[r²SCAN] cubic perchlorate of potash in F-43m, cubic: nearest neighbours (Cl–O) = 1.45 Å, nearest neighbours (K–O) = 3.13 Å